DFT results

r2SCAN+rVV10 run on a-SiO2 (4.1 OH/nm²), reaction O-H* + RuO4 → O-RuO3(OH)* at a full inhibitor layer of (dimethylamino)trimethylsilane (bound by SiMe3(NMe2) + H* → SiC3H9* + C2H7N; 2.8 per nm²), in-plane cell area 1.45 nm² (remark: one patch of a glass that a learned potential made; the slab has a lower form) finished: reacting H-O distance at the transition state (shorter of two) = 1.10 Å, d_long(H-O) of the reacting pairs at the TS = 1.37 Å, reacting Ru–O bond distance at the saddle point = 2.19 Å